When Cu₂In₃Bi₂ in C2/m is calculated with r2SCAN, the average Bi-site bond length (10 nearest neighbors) is 3.296 Å.
When MnRh (tetragonal CuAu (L1_0) type, P4/mmm) is measured, the ordered moment is 2.3 μB (for Mn, 77 K, neutron diffraction). When B2 MnRh (up-up-down magnetic order) is calculated with HSE06, the N(E) within ~0.4 eV of E_F is 0.459 states/eV per atom, the spin polarization near the Fermi level is -2.54 % and the largest local spin magnetic moment μ_spin is 4.115 Bohr magnetons.
When VReSe4 in Cm (at 2 GPa) is calculated with LDA, the N(E) within ~0.2 eV of E_F is 0.401 states/eV per atom.
We ran HSE06 on Fe6GaTl in P4/mmm (+1.5% biaxial strain in the (001) plane, other dimensions held) and found that its theoretical band-gap energy is 0.00 eV.
We ran PBEsol on Fe2PtNi3 in P4/mmm (-0.8% biaxial strain in the (001) plane) and found that its strain perpendicular to the (001) plane is 0.946 %.
When Ca₂LaPt₂PdGa₃ in Amm2 (at 3 gigapascals) is calculated with SCAN+rVV10, the N(E) within ~0.2 eV of E_F is 0.544 states/eV per atom.
We ran MVS on Mg₂CoSn in P6₃/mmc (ε_biax = +1% in the (0001) plane) and found that its theoretical band-gap energy is 0.00 eV.
We ran OFR2 on Ge₉C in I4̄ and found that its cell volume per atom is 20.0 Å³ per atom.